First-principles data

Au3TeSe3Br [#160] (on the lattice of Ag3TeSe3Br) was studied in DFT (PBEsol), where its average DOS within approximately ±0.2 eV of the Fermi level equals 0.075 states/eV per atom.
Within PET-OMat-S (machine-learned potential), PdCo2Pt5Ni2 [#10] (+1% uniaxial strain along [100]) is found to have a mean atomic volume of 13.9 Å³ per atom.
Within DFT (PBEsol), Ti2RuNi2Al5 [P4/mmm] is found to have a formation energy from the elements of -0.56 eV/atom.
Au2Cu4Sn3 [#12] was studied in DFT (PBEsol), where its average distance from the Cu site to its first coordination shell equals 2.759 Å.
Within HSE06 hybrid DFT, Sb2S3 [R-3c] is found to have a calculated band gap E_g of 1.92 eV. In experiments on Sb2S3 (stibnite, Pnma), the band gap is 1.72 eV.
Sr2ZnAsSb [#36] was studied in PET-OMAD-S (machine-learned potential), where its mean atomic volume equals 29.0 Å³ per atom.
Within MACE-MPA-0 (machine-learned potential), Sr2CuNiO3Se [#129] (remark: without LO-TO splitting) is found to have a highest Γ-point phonon frequency of 500 1/cm.
Within PBEsol+DMFT, Ti2VTe4 [P-1] is found to have a largest screened d-shell local moment in the paramagnetic phase of 2.514 μ_B and a largest instantaneous d-shell moment m_inst of 2.856 μ_B.
RuCrAs2 [#26] was studied in SevenNet-0 (machine-learned potential), where its G_VRH equals 38.12 GPa, its VRH-averaged elastic modulus E equals 103.5 GPa, its Hill-averaged Poisson ratio equals 0.357, its speed of sound (longitudinal, polycrystalline) equals 4.602 km s⁻¹, its transverse elastic wave velocity in the polycrystal equals 2.168 km s⁻¹ and its Debye temperature from elastic constants equals 291.3 K.
Within PET-OMat-S (machine-learned potential), Y3In3Si [Imm2] is found to have a mean atomic volume of 25.9 Å³ per atom.
Within DFT (PBEsol), VPt2Se5Te [P3m1] is found to have a magnetic moment of 0.15 Bohr magnetons per atom.
Within r2SCAN meta-GGA, V4FeS4 [#87] is found to have a magnetic moment of 0.19 Bohr magnetons per atom.